First-principles data

Crystal	Space group	Case	Theory	ε_zz (z normal to the (0001) plane) [%]
Ni-Ag-Au-In compound Ni₃AgAu₂In₆	No. 148	under biaxial strain of +4.5% in the (0001) plane	r2SCAN meta-GGA	-2.774